First-principles data

N on O's site in amorphous In-Ga-Zn oxide (In:Ga:Zn = 3:1:1) (at an O site originally bonded to In at 2.10 Å, In at 2.18 Å, In at 2.23 Å, In at 2.40 Å) was studied in r²SCAN (remark: a learned potential made the glass; not checked against measurements, and a related check on crystals missed; a single hole may be bound too weakly; one site in one model), where its U_eff equals 0.46 eV.

a Si vacancy near the Si<sub>3</sub>N<sub>4</sub>/Si(001) interface (Si side of interface 2, 3.8 Å in, site bound to 4 Si) was studied in HSE (remark: one site in one model; a nearby site is lower; a lower state of another sort isn't counted; includes a wider rearrangement of the stack; not converged with the cell's size; this method missed its lab check), where its U_eff (q = +1) equals 0.28 eV.